Simulation summary

We ran r²SCAN+D3(BJ) on a neutral $\mathrm{V_{Se}}$ center (4-fold site) in trigonal Mg$_2$Al$_2$Se$_3$Te$_2$ in P$\bar{3}$m1 (periodic cell with 36 atoms) (remark: doubtful: the result may have an error that comes from the set-up or the analysis) and found that its mean outward shift of the defect site's first shell of neighbours is -0.748 Å.

When a neutral $\mathrm{V_{Ti}}$ center (site 1 of 2) in orthorhombic Ti$_2$GaGe$_3$ in Amm2 (54-atom cell, chemical potentials of the pure elements) is calculated with HSE06 (remark: doubtful: it includes the strain energy of another functional's geometry), the formation energy is 2.97 eV.

We ran HSE06 on a $\mathrm{Sn_{Nb}}$ center in hexagonal NbAu$_2$ in P6/mmm (1 out of 9) (remark: doubtful) and found that its substitution energy is 1.37 eV.

We ran r2SCAN on orthorhombic FeOs$_3$In$_{12}$ in Amm2 and found that its mean electron effective mass is 0.86 m_e.

We ran N12 on rhombohedral TaNbC$_2$ in R3m (remark: doubtful: it includes the strain energy of another functional's geometry) and found that its formation energy is -0.58 eV/atom.

We ran HSE06 on Se substituting for As (site 2 of 3) in InAl5N3As3 in Cm (1 in 9) (remark: doubtful: it includes the strain energy of another functional's geometry) and found that its substitution energy is -0.35 eV.

We ran HSE06 on a neutral $\mathrm{Nb_{Ir}}$ center in tetragonal Ta$_2$NbIr in P4$_2$/mmc (periodic cell with 32 atoms) and found that its density of states within about 0.4 eV of the Fermi level is 0.451 states/eV per atom.

When a $\mathrm{Ge_{P}}$ center in monoclinic H$_2$MnP$_2$O$_7$ in C2/c (1 out of 8) is calculated with r2SCAN, the net spin moment of the cell is 19 μB and the largest spin moment on one atom is 4.319 μB.